With r2SCAN, we obtain for a (010)-oriented surface of orthorhombic O1 Si1 Zr3 (space group Cmcm) a γ_surf of 1.63 J m⁻².
Calculations on Hf2MoPd (space group Fm-3m) with r2SCAN yield a formation energy from the elements of -0.41 eV/atom.
Calculations on InAlO3 (space group P63/mmc) (start: r²SCAN, carriers: electrons) with G0W0@r2SCAN, with spin-orbit coupling where it matters, averaged at 300 K, over all directions yield a G0W0 avg. electron mass m* of 0.28 m₀.
Calculations on orthorhombic Ca3 Cd1 O4 (space group Cmmm) with HSE06 with spin-orbit coupling where it matters, over all directions yield an electron effective mass m* of 0.37 m₀.
Calculations on monoclinic aluminum niobate with r2SCAN+rVV10 yield a formation energy from the elements of -3.13 eV/atom.
Calculations on a (211)-oriented surface of B2 CaCd with r2SCAN yield a γ_surf of 0.77 J m⁻².
With r2SCAN, we obtain for orthorhombic Ca3 Ga2 Zn3 (space group Cmcm) a formation energy from the elements of -0.42 eV/atom.
Calculations on rhombohedral Rb1 Sb1 Te2 (space group R-3m) with HSE06 yield a calculated direct band gap of 1.64 eV and a calculated band gap in the presence of spin-orbit coupling of 0.99 eV.
With r2SCAN, we obtain for Sr7Mn4AlSb4O24 (space group P1) (remark: the magnetic order is undecided) a highest magnetic moment on any atom of 3.64 μ_B, a μ_0M of 0.01 T, an absolute spin polarisation at the Fermi level of 46 % and an energy gain of the FM state over the most stable alternative spin configuration of -7 meV per magnetic atom.
Calculations on monoclinic Bi4 Ge1 S7 (space group C2/m) with r2SCAN, over all directions yield an electron effective mass m* of 0.27 m₀.
With r2SCAN, we obtain for a (102)-oriented surface of tetragonal B1 Cu3 Se4 (space group I-42m) an E_vac − E_F of 5.59 eV.
With RPBE, we obtain for a (0001)-oriented surface of trigonal Al1 Fe4 Ge1 (space group P3m1) (slab: large) an O adsorption energy (RPBE) of -0.792 eV.
With r2SCAN, we obtain for cubic Ge7 Ru3 (space group Im-3m) a formation energy from the elements of -0.16 eV/atom.
With HSE06, we obtain for monoclinic O9 Sc1 V3 (space group P2_1) a calculated E_gap of 3.08 eV.
With optB86b-vdW, we obtain for BS (space group P63/mmc) a net magnetization of 0.00 Bohr magnetons per atom.
Calculations on orthorhombic Cr1 K2 O3 (space group Cmc2_1) (element: O) with r2SCAN yield a formation energy of a surface O vacancy of 4.59 eV.
With the study of doping limits (r2SCAN, against HSE06's band edges), we obtain for KLaSiSe4 (space group P21) an n-type doping limit below the conduction band minimum of 0.884 eV.
With r2SCAN, we obtain for tetragonal Dy1 Li3 Pd8 Sn4 (space group P4/mmm) a volumetric mass density of 9.47 g/cm3, an energy above the convex hull of competing phases of 27 meV atom⁻¹ and a N(E_F) of 0.41 per eV per atom.
With the study of adsorption in HSE06+D4 (starting from r2SCAN's structures), we obtain for the (112) surface of ZrCuGeAs (space group P4/nmm) a H* adsorption energy ΔE_ads (hybrid DFT, HSE06+D4) of -0.72 eV, a HSE06-D4 adsorption energy of OH of -1.46 eV and a difference in adsorption energies (H minus OH) at the HSE06-D4 level of 0.74 eV.
With band alignment in G0W0 (on r2SCAN's bands), we obtain for the (10-11) surface of Ba2BiNbO6 (space group R-3) (remark: about 1.4 eV more on a face of like energy; a learned potential puts a cut that couldn't be used 0.12 J/m² lower) an IP (G0W0, most stable surface) of 4.15 eV and a G0W0 electron affinity of 0.75 eV.
Calculations on KCu2VSe4 (space group Ama2) with r2SCAN+rVV10 yield a volumetric mass density of 4.62 g/cm3, an energy above the convex hull of competing phases of -3 meV atom⁻¹ and a cohesive energy E_c of 3.91 eV/atom.
With r2SCAN, we obtain for tetragonal Cu1 Rh2 Ti1 (space group P4/mmm) a shear modulus μ of 69 GPa and a modulus of elasticity in tension of 187 GPa.
Calculations on a (10-10)-oriented surface of hexagonal In2 P2 Ra1 (space group P6_3/mmc) with r2SCAN yield a γ_surf of 0.57 J m⁻².
With r2SCAN+rVV10, we obtain for cubic ordered In0.875Al0.125P (space group F-43m) a volume per atom of 24.8 Å^3/atom.
Calculations on tetragonal ordered ZnSe0.2S0.8 (space group I-4m2) with HSE06 yield a calculated E_gap of 3.11 eV.
Calculations on orthorhombic S1 Sc1 Se2 (space group Cmcm) with r2SCAN+rVV10 yield a shear modulus μ of 32 GPa and a modulus of elasticity in tension of 81 GPa.
Calculations on orthorhombic potassium manganate (space group Pnma) with r2SCAN yield a bulk elastic modulus of 31 GPa.
Calculations on a neutral vacancy on the O sublattice in monoclinic O11 Sr4 Zr4 (space group Pm) with r2SCAN yield a change in total cell magnetization due to one vacancy of 0.00 μ_B.
With r2SCAN, we obtain for cubic Br6 Cs2 Rb1 Y1 (space group Fm-3m) a calculated E_gap of 4.92 eV.
Calculations on BaPtSi3 (space group I4mm) with the RPA on formation and cohesion (on r2SCAN's orbitals) yield a formation energy in the random phase approximation of -0.60 eV/atom and a cohesive energy E_coh from ACFDT-RPA of 4.75 eV/atom.
Calculations on cubic ordered Ge0.0625Si0.9375F4 (space group P-43m) with r2SCAN yield a formation energy from the elements of -3.33 eV/atom.
With r2SCAN, we obtain for the (110) surface of MgHgZn2S4 (space group I-42m) a r2SCAN-calculated energy of nondissociative adsorption of H2 of -0.07 eV.